Computed values

vapor-phase reaction of SiCl(CH3)3 with SiH3N(CH3)2 to form Si(CH3)3(N(CH3)2) and SiH3Cl
functional: PBE0-D3(BJ)//ωB97X-D3(BJ)
remark: not checked against measurements
enthalpy of reaction at 298 K: 17.0 kJ/mol

the gas-phase reaction La(OtBu)3 → La(OH)(OtBu)2 + Me2C=CH2
functional: ωB97M-V//PBE0-D3(BJ)
remark: not checked against measurements
reaction enthalpy at 298 K: 66.7 kJ/mol
ΔG_r at 298 K and 1 bar: 8 kJ/mol
ΔG_r at 500 K and 1 bar: -35 kJ/mol
ΔG_r at 700 K and 1 bar: -78 kJ/mol

the gas-phase reaction MoOCl2 → MoOCl + Cl
functional: rev-vdW-DF2//PBE0-D3(BJ)
reaction enthalpy at 298 K: 441.8 kJ/mol

gas-phase reaction CH2CHCHCCCH2 → CH2CCHCCCH2 + H
functional: r²SCAN-D4//PBE0-D3(BJ)
remark: not checked against measurements
reaction enthalpy at 298 K: 363.6 kJ/mol

the gas-phase reaction Mo(CH2CHCH2)4 → Mo(CH2CHCH2)3 + CH2CHCH2
functional: ωB97M-V//PBE0-D3(BJ)
remark: not checked against measurements; unsure, as CCSD(T) disagrees
reaction enthalpy at 298 K: 197.2 kJ/mol

the gas-phase reaction RuCp2 + SiH(NH2)3 → RuHCp + Si(NH2)3(cyclo[CHCHCHCHCH]), second reactant: a molecular model of a hydride on nitride; surface modeled: silicon nitride
functional: ωB97M-V//ωB97X-D3(BJ)
remark: not checked against measurements
enthalpy of reaction at 298 K: 339.0 kJ/mol
free enthalpy of reaction Δ_rG at 100 °C and 1 bar: 317.1 kJ/mol
free enthalpy of reaction Δ_rG at 200 °C and 1 bar: 311.6 kJ/mol
free enthalpy of reaction Δ_rG at 300 °C and 1 bar: 306.2 kJ/mol
free enthalpy of reaction Δ_rG at 400 °C and 1 bar: 300.8 kJ/mol

the gas-phase reaction Si(NMe2)4 + HF → SiF(NMe2)3 + HNMe2
functional: ωB97M(2)//PBE0-D3(BJ)
remark: not checked against measurements
reaction enthalpy at 298 K: -89.6 kJ/mol

gas-phase reaction GaMe2Cl + NH3 → GaMeCl(NH2) + CH4
functional: ωB97M(2)//PBE0-D3(BJ)
remark: not checked against measurements
reaction enthalpy at 298 K: -54.1 kJ/mol

gas-phase reaction SiI3N(C(CH3)(NCH3))(CH3) → SiIN(C(CH3)(NCH3))(CH3) + I2
functional: RPBE//PBE0-D3(BJ)
remark: not checked against measurements
reaction enthalpy at 298 K: 177.2 kJ/mol

gas-phase reaction Sc(OtBu)3 + NH3 → Sc(NH2)(OtBu)2 + tBuOH
functional: ωB97M(2)//PBE0-D3(BJ)
remark: not checked against measurements
reaction enthalpy at 298 K: 79.6 kJ/mol

the gas-phase reaction SiCl(CH3)3 + Si(NH2)4 → Si(CH3)3(NHSi(NH2)3) + HCl, second reactant: a molecular model of an amino group; surface modeled: silicon nitride
functional: PBE0-D3(BJ)//ωB97X-D3(BJ)
remark: not checked against measurements
enthalpy of reaction at 298 K: 43.8 kJ/mol

the gas-phase reaction ZrCp(NMe2)3 + NH3 → Zr(NH2)(NMe2)3 + CpH
functional: ωB97M-V//PBE0-D3(BJ)
remark: not checked against measurements
reaction enthalpy at 298 K: 96.3 kJ/mol
ΔG_r at 298 K and 1 bar: 79 kJ/mol
ΔG_r at 500 K and 1 bar: 68 kJ/mol
ΔG_r at 700 K and 1 bar: 57 kJ/mol

gas-phase reaction Ti(N(CH3)2)2Cl2 → TiH(N(CH3)2)Cl2 + CH3NCH2
functional: CCSD(T)//PBE0-D3(BJ)
remark: not checked against measurements
reaction enthalpy at 298 K: 225.3 kJ/mol

the gas-phase reaction Al(C2H5)2Cp → AlH(C2H5)Cp + C2H4
functional: optB88-vdW//PBE0-D3(BJ)
remark: the same calculation in ωB97M-V missed its lab check
reaction enthalpy at 298 K: 108.5 kJ/mol

gas-phase reaction Al(CH3CH(CH2)CH3)2Br → Al(CH3CH(CH2)CH3)(CH3CHCH2)Br + CH3
functional: ωB97M-V//PBE0-D3(BJ)
remark: not checked against measurements
reaction enthalpy at 298 K: 326.2 kJ/mol

gas-phase reaction MoOF → MoF + O
functional: CCSD(T)//PBE0-D3(BJ)
remark: not checked against measurements
reaction enthalpy at 298 K: 638.5 kJ/mol

gas-phase reaction InMe2(tBu) → InHMe2 + Me2C=CH2
functional: ωB97M(2)//PBE0-D3(BJ)
remark: not checked against measurements
reaction enthalpy at 298 K: 72.4 kJ/mol

gas-phase reaction SbH2(SH) → SbH + H2S
functional: r²SCAN-D4//PBE0-D3(BJ)
remark: not checked against measurements
reaction enthalpy at 298 K: 128.9 kJ/mol

gas-phase reaction GaMe2(StBu) → GaMe2(SH) + Me2C=CH2
functional: PBE0-D3(BJ)
remark: not checked against measurements
reaction enthalpy at 298 K: 73.0 kJ/mol
entropy change of the reaction at 298 K and 1 bar: 190 J/(mol K)

gas-phase silylation reaction InF3 + Si2H6 → In(SiH3)F2 + SiH3F
functional: CCSD(T)//ωB97X-D3(BJ)
remark: not checked against measurements
enthalpy of reaction at 298 K: -147.3 kJ/mol

gas-phase reaction TiI4 + H2O → TiI3(OH) + HI
functional: PBE0-D3(BJ)
remark: not checked against measurements
reaction enthalpy at 298 K: 9.9 kJ/mol
entropy change of the reaction at 298 K and 1 bar: 40 J/(mol K)

gas-phase reaction Al(CH3CH(CH2)CH3)2(EtCp) → Al(EtCp) + CH3CH(CH3)CH2CH2CH(CH3)CH3
functional: r²SCAN+rVV10//PBE0-D3(BJ)
remark: not checked against measurements
reaction enthalpy at 298 K: 49.3 kJ/mol

gas-phase reaction of RuCl2(CO)2 with H2 giving the oxidative-addition product RuH2Cl2(CO)2
functional: r²SCAN-D4//ωB97X-D3(BJ)
remark: the same calculation in ωB97M-V missed its lab check on transition metals' reaction enthalpies; a species has a lower, rearranged form
enthalpy of reaction at 298 K: 10.5 kJ/mol

insertion WCl5(g) + SiF2(g) → W(SiClF2)Cl4(g)
functional: CCSD(T)//ωB97X-D3(BJ)
remark: the same calculation in ωB97M-V missed its lab check on transition metals' reaction enthalpies; strong spin-orbit coupling is left out
enthalpy of reaction at 298 K: -148.0 kJ/mol

gas-phase reaction W(NEtMe)5 → WH(NEtMe)4 + MeN=CHMe
functional: r²SCAN-D4//PBE0-D3(BJ)
remark: not checked against measurements
reaction enthalpy at 298 K: 109.3 kJ/mol

gas-phase reaction SnMe3(iPr) → SnHMe3 + propene
functional: PBE0-D3(BJ)
remark: not checked against measurements
reaction enthalpy at 298 K: 102.3 kJ/mol
entropy change of the reaction at 298 K and 1 bar: 160 J/(mol K)

ligand-exchange pathway from MoOF4 + SiH(CH3)3 to MoH(O)F3 + SiF(CH3)3 in the gas phase
functional: PW6B95-D3(BJ)//ωB97X-D3(BJ)
remark: not checked against measurements
enthalpy of reaction at 298 K: -42.6 kJ/mol

gas-phase CH4 activation by Ru(dmbd)(CO)2 to form the oxidative addition product RuH(dmbd)(CH3)(CO)2, dmbd: 2,3-dimethylbutadiene
functional: r²SCAN-D4//ωB97X-D3(BJ)
remark: the same calculation in ωB97M-V missed its lab check on transition metals' reaction enthalpies; a species has a lower, rearranged form; the path may end in a higher isomer of the product
enthalpy of reaction at 298 K: 30.9 kJ/mol

gas-phase reaction Bi(OiPr)3 → Bi(OH)(OiPr)2 + propene
functional: ωB97M-V//PBE0-D3(BJ)
remark: not checked against measurements
reaction enthalpy at 298 K: 63.2 kJ/mol
ΔG_r at 298 K and 1 bar: 2 kJ/mol
ΔG_r at 500 K and 1 bar: -41 kJ/mol
ΔG_r at 700 K and 1 bar: -85 kJ/mol

gas-phase reaction InMe2(dmp) + HF → InMe2F + NMe2Pr, dmp: 3-dimethylaminopropyl
functional: PBE0-D3(BJ)
remark: not checked against measurements
reaction enthalpy at 298 K: -47.3 kJ/mol
entropy change of the reaction at 298 K and 1 bar: 64 J/(mol K)

the gas-phase protolysis AlCl3 + H2O2 → Al(OOH)Cl2 + HCl
functional: PBE0-D3(BJ)//ωB97X-D3(BJ)
enthalpy of reaction at 298 K: 9.5 kJ/mol

gas-phase reaction SeHEt → Se + C2H6
functional: r²SCAN-D4//PBE0-D3(BJ)
remark: not checked against measurements
reaction enthalpy at 298 K: 159.7 kJ/mol